Computed values

PBEsol run on TaGaAs in P4/nmm finished: magnetic moment per atom = 0.00 μB/atom
r²SCAN run on YNp2 in Cmmm finished: magnetic moment per atom = 0.00 μB/atom
r²SCAN run on Sc5O2N3 in Immm finished: magnetic moment per atom = 0.00 μB/atom
r²SCAN run on Sc3CO2 in P-3m1 finished: magnetic moment per atom = 0.00 μB/atom
optB86b-vdW run on W2TeI2 in Cmcm finished: magnetic moment per atom = 0.00 μB/atom
r²SCAN run on ZrTi3N4 in Pm-3m finished: magnetic moment per atom = 0.00 μB/atom
r²SCAN run on Co3RuPd2 in P4mm finished: magnetic moment per atom = 1.36 μB/atom
r²SCAN+rVV10 run on PtZnGe in F-43m finished: magnetic moment per atom = 0.00 μB/atom
r²SCAN run on Ni3Ge5Si in P3m1 finished: magnetic moment per atom = 0.00 μB/atom
PBEsol run on Re5RuAl7 in P4/nmm finished: magnetic moment per atom = 0.00 μB/atom
r²SCAN run on Ni2TiAl in Fm-3m finished: magnetic moment per atom = 0.00 μB/atom
r²SCAN+U run on KNiPO4 in Pna21 finished: magnetic moment per atom = 0.00 μB/atom